Simulation summary

Task: estimate the ωB97M-V//ωB97X-D3(BJ) result for the gas-phase dissociation CH2FCHF⁺ → C2H3F⁺ + F (parent molecule: 1,2-difluoroethyl radical) (remark: not checked against measurements).
Answer: dissociation energy at 0 K 3.66 eV

Task: estimate the HSE06-D3(BJ)//r2SCAN+rVV10 result for MoCl5 adsorbed on a full inhibitor layer of 1,2,4-triazole (bound by triazole + NH2* → C2H2N3* + NH3; 3.4 per nm²), less one molecule per cell, on a-Si3N4 with an areal density of 4.3 per nm² for NH2 and 4.3 per nm² for NH (1.16 nm² cell) (remark: not checked against measurements; one patch of a glass that a learned potential made; the slab has a lower form).
Answer: molecular ΔE_ads (negative for binding) -1.69 eV

Task: estimate the hybrid DFT (HSE06) result for a Rh interstitial in alpha-Al2O3 [R-3c] (net spin 2 μB at charge +1 and 1 μB at charge 0) (remark: the carrier changes its orbital on the way; from an extrapolated curve; such barriers missed their lab check, and real ones can be far lower).
Answer: classical thermal barrier for hole capture from the 1D configuration-coordinate model, starting charge state 0 2.47 eV

Task: estimate the rev-vdW-DF2 result for the surface reaction Rh(cyclo[C(CHCH3)CHCHCHCH])_ads → Rh_ads + cyclo[C(CHCH3)CHCHCHCH]_ads on Rh(211) (remark: this method puts whole depositions too far uphill).
Answer: reaction energy with each species adsorbed separately 0.10 eV

Q: What does DFT-PBEsol give for interstitial B (B_{i}) diffusion in HfZrO4 [Pc] (an ordered alloy, path: the lowest for long-range travel along one line, charge -1) (remark: not checked against measurements)?
A: The migration barrier is 1.59 eV.

Task: estimate the ωB97M-V//ωB97X-D3(BJ) result for the gas-phase dissociation HfCl4(py)⁺ → HfCl3(py) + Cl⁺ (py: pyridine) (remark: not checked against measurements).
Answer: dissociation energy at 0 K 8.24 eV

Q: What does r2SCAN-D4//ωB97X-D3(BJ) give for dissociative electron capture by gaseous TaF4Cl to give TaF4 + Cl⁻ (remark: not checked against measurements)?
A: The thermochemical threshold E_th(0 K) is 0.82 eV.

Task: estimate the RPBE on r2SCAN geometries result for the recoil ejection of SO from the surface of monolayer of MoS2, then modified (added O: 0.7 per nm²) (kick along the outward normal to the group SO as a whole, which has 3 S-Mo bonds to the surface and whose S lies 1.47 Å below the highest atom, 1.40 nm² cell at 0 K) (remark: not checked against measurements).
Answer: frozen-fragment dissociation energy for loss of neutral SO 2.88 eV

Q: What does DFT (r2SCAN) give for polar orthorhombic (Pca21) Hf0.5Zr0.5O2 with Y on 6.25% of the cation sites and compensating vacancies on 1.56% of the O sites ((111) film at -1% biaxial strain, one quasi-random Hf15Zr15Y2O63 cell, lowest unconstrained path found for polarization reversal in 32 formula units) (remark: not checked against measurements; its saddle is one of uniform reversal)?
A: The energy barrier for polarization reversal is 43.1 meV per formula unit.

Q: What does RPA@PBEsol//r2SCAN+rVV10 give for H2S adsorbed on α-cristobalite SiO2(101) with 4.9 F per nm² (coverage 0.61 per nm², intact) (remark: not checked against measurements)?
A: The adsorption energy, defined as E(adsorbate/surface) − E(surface) − E(free adsorbate) is -0.17 eV.

In the lab, TaN (P-6m2) shows a = 2.925, c = 2.876 Å (δ, WC type, N-deficient, TaN0.80-TaN0.90).
Task: estimate the DFT (r2SCAN) result for theta-TaN [P-6m2].
Answer: lattice parameter a 2.9365 Å and c 2.8847 Å

Task: estimate the ωB97M-V//ωB97X-D3(BJ) result for gaseous CoF4 (name: cobalt tetrafluoride) (remark: a ground state's spin is unsure).
Answer: change in cation energy upon geometry optimization from the neutral structure -0.48 eV

Q: What does ωB97M(2)//PBE0-D3(BJ) give for the gas-phase reaction La(SiH3)Cl2 → LaCl2 + SiH3 (remark: not checked against measurements)?
A: The BDE at 298 K is 228.6 kJ/mol.

Task: estimate the DFT-PBEsol result for SrAu3Al2 [Pnma] (r2SCAN structure, axes b < c < a).
Answer: average Fermi velocity 4.99 ×10⁵ m/s

Q: What does r2SCAN+rVV10 give for polar orthorhombic (Pca21) Hf0.5Zr0.5O2 with Gd on 6.25% of the cation sites and compensating vacancies on 1.56% of the O sites ((111) film at +3% biaxial strain, one quasi-random Hf15Zr15Gd2O63 cell) (remark: not checked against measurements)?
A: The tr(ε^S)/3 (static, relative) is 30.0, the κ along the surface normal of the film (static, fixed strain) is 28.6, the ε_∞ (mean) is 4.81, the static k value along the long a-axis at fixed strain is 21.8, the ε_22^S (static) is 30.6 and the static dielectric tensor component ε_33 at fixed strain, with 3 along the polar axis c is 37.7.

Q: What does DFT (r2SCAN) give for a free-standing 0.64 nm thick (0001) film of Ru [P63/mmc] (3 atomic layers, with 7.9 H atoms/nm² adsorbed in an ordered layer on the top face) (remark: this method missed its lab check on elements' work functions)?
A: The electron work function W, mean of the top and bottom sides is 5.04 eV.

Task: estimate the DFT (r2SCAN) result for B solute at the Cu Σ5(310)[001] STGB (fcc) (interstitial, 2.47 solute atoms per nm²).
Answer: minimum B–Cu separation 2.10 Å, Bader charge on the boron solute -0.36 e and GB expansion along the plane normal, referenced to the clean GB 0.09 Å

Q: What does HSE06-D3(BJ)//r2SCAN+rVV10 give for the reaction SiH3(g) + Cl* → SiH3Cl(g) (abstraction by a radical) at a surface Ge atom on Cl-covered Ge(001)-2×1 (2.56 nm² cell) (remark: not checked against measurements; an electron probably moves on adsorption; its electronic state is in doubt; the surface has already gained unpaired spins)?
A: The pre-reaction adsorption energy, negative when bound is -0.78 eV.

Q: What does RPBE give for Mo at the Ru(0001)/TiN(111) coincidence interface with N-terminated TiN (one solute atom per 1.01 nm², matched at 16:13 surface cells, rotated by 13.9°, TiN strained by 0.3% and 0.3%) (remark: not checked against measurements; an idealized interface, with no sites tried inside the TiN)?
A: The segregation energy at the preferred site with respect to the substitutional position in bulk Ru (negative = exothermic) is -0.95 eV.

Task: estimate the DD-r2SCAN result for a F interstitial neighboring Li on the Ga site in GaN (in its lowest form at each charge) (remark: not checked against measurements).
Answer: lowest principal elastic dipole moment at charge -1 and E_F = E_v (positive sign: defect expands the lattice) 6.5 eV, second-largest principal value of the elastic dipole tensor P_ij at q = -1 with the Fermi level at the valence band edge (positive sign for expansion) 8.1 eV and largest elastic dipole eigenvalue at charge -1, Fermi energy at the valence-band maximum (positive if the lattice expands) 19.9 eV

Task: estimate the r2SCAN+rVV10 with HSE06 band edges result for an As interstitial in rhombohedral Sb2Te3 [R-3m] (with the pure elements as reservoirs) (remark: an unsure finite-size correction; a lower state may be missing; not checked against measurements).
Answer: defect formation energy at mid-gap 1.75 eV and favoured charge state with the Fermi energy at the middle of the band gap -1 e

Task: estimate the ωB97M-V//ωB97X-D3(BJ) result for the oxidative addition reaction [Rh(acac)] + CH3OH → [RhH(CH3O)(acac)] in the gas phase (acac: acetylacetonate) (remark: this method missed its lab check on activation energies; a ground state's spin is unsure).
Answer: activation enthalpy ΔH‡ at 298 K for the singlet pathway from isolated reactants -4.3 kJ/mol

Task: estimate the TASK on r2SCAN geometries result for the (111) ISF in Si [Fd-3m] (under 3% compressive strain along the plane's normal, counting the work against that constant stress, repeated every 52 Å) (remark: not checked against measurements; a shift away from the gap comes only from the repetition).
Answer: calculated bandgap narrowing -0.022 eV, valence band edge shift with respect to the perfect crystal -0.013 eV and ΔE_c relative to the perfect crystal (positive = higher in energy) 0.009 eV

Q: What does r2SCAN+rVV10 give for a shorted capacitor of polar (Pca21) Hf0.5Zr0.5O2 (001) on W(110) and under Mo(110) (8 cation planes thick, ordered alloy, bcc W and bcc Mo strained to fit the film, abrupt single-domain model, polarization counted from cubic fluorite, polarized toward the top interface, planes counted from the interface that the polarization points away from) (remark: not checked against measurements)?
A: The Fermi-level density of states of cation layer 7 is 0.0074 per eV per cation and the Fermi-level density of states of cation layer 8 is 0.14 per eV per cation.

Task: estimate the PBE0-D3(BJ)/SMD//B3LYP-D4 with 12 explicit outer waters result for the ligand substitution [Zn(H2O)6]²⁺ + C2H7NO ⇄ [Zn(C2H7NO)(H2O)4]²⁺ + 2 H2O in aqueous medium (ligand, in any protonation state: ethanolamine) (remark: the same calculation in ωB97M-V/SMD missed its lab check; the method's mean absolute error on like measurements is 2.2 log units).
Answer: base-10 logarithm of the binding constant K at 25 °C 5.5

Task: estimate the RPBE//rev-vdW-DF2 result for CHCC adsorbed on Si-terminated IrSi(011) (axes b < a < c) (remark: the same calculation in rev-vdW-DF2 missed its lab check).
Answer: formation energy with CH4(g) and H2(g) as reference states 6.23 eV

Task: estimate the HSE06 on r2SCAN geometries result for an O atom (bonded to 1 Ga and 3 Zn; 3.41 Å from the defect) at interstitial H (charge +1; as a hydroxyl; nearest metals Zn at 2.3 Å, Ga at 2.4 Å, Zn at 2.8 Å, In at 3.0 Å and Ga at 3.1 Å) in am-InGaZnO4 (remark: such values missed their lab check; a learned potential made the glass; the structure isn't a minimum in HSE06; includes a lasting rearrangement of the glass).
Answer: C_Q (e²qQ/h) of ¹⁷O 2.89 MHz

Q: What does transition-state theory on ωB97M(2)//PBE0-D3(BJ) give for the gas-phase reaction BH2(OiPr) → BH2(OH) + propene (remark: not checked against measurements)?
A: The log10 of the first-order rate coefficient at the high-pressure limit, in s⁻¹, at 200 °C is -14.4, the log10 of the first-order rate coefficient at the high-pressure limit, in s⁻¹, at 300 °C is -9.4 and the log10 of the first-order rate coefficient at the high-pressure limit, in s⁻¹, at 400 °C is -5.8.

Q: What does scalar-relativistic MP2 give for the Si + Rh system (two neutral atoms in free space) (lowest electronic state found, head-on collision, by centre-of-mass energy) (remark: not checked against measurements)?
A: The minimum interatomic separation R_min in a collision at 1 eV is 1.536 Å, the minimum interatomic separation R_min in a collision at 3 eV is 1.491 Å, the minimum interatomic separation R_min in a collision at 10 eV is 1.380 Å, the minimum interatomic separation R_min in a collision at 30 eV is 1.214 Å, the minimum interatomic separation R_min in a collision at 100 eV is 0.991 Å and the minimum interatomic separation R_min in a collision at 300 eV is 0.764 Å.

Task: estimate the DFT (r2SCAN) result for a freestanding 0.71-nm-thick (10-10)-oriented thin film of Os [P63/mmc] (6 atomic layers, both faces Os-terminated and cut 0.79 Å above the next layer, 300 K, current along [1-210]) (remark: not checked against measurements; magnetic here, unlike the bulk, perhaps spuriously; functionals differ widely on its moments).
Answer: ballistic conductance per unit width G/W 15.0 G₀/nm, Sharvin conductance per unit cross section G_Sh/A 1.63 ×10¹⁵ S/m², (G_bal/A)/(G_bal/A)_bulk 1.39, σ/σ_bulk (same constant τ) 0.958 and G↑/(G↑ + G↓) in the ballistic limit (↑ = majority spin) 45 %

Q: What does DFT (LDA) give for tetragonal (P42/nmc) ZrO2 with Gd on 6.25% of the cation sites and compensating vacancies on 1.56% of the O sites (clamped to the polar phase's (001) plane at -2% biaxial strain, in its own lowest orientation, one quasi-random Zr30Gd2O63 cell) (remark: not checked against measurements)?
A: The ε_∞ (mean) is 5.53.

Q: What does ωB97M-V/SMD//B3LYP-D4 give for the third transition state in the aqueous cleavage of the Si-H bond of Si(SiH3)(PH2)(OH)-H (a cluster model of silicon with phosphorus) by OH⁻ (3 further explicit waters, etchant at 1 mol/L, associative path; at this point: H transfer)?
A: The IAO-derived charge of the silicon center is 1.21 e and the q_IAO(leaving H) is -0.45 e.